At the the study of a molecule's splitting in DFT (r2SCAN, on a path from the gas that only a learned potential relaxed) level, Pd2Sm3Ge3(010) surface (Cmcm, No. 63) (remark: on (010)) shows a barrier to splitting gaseous H2S in r2SCAN of 0.00 eV.
According to r2SCAN, Ga2Ni3Nd(10-10) surface (P-62m, No. 189) (remark: on (10−10), with the saddle 0.61 eV below the gas) has a barrier to splitting gaseous H2S in r2SCAN of 0.00 eV.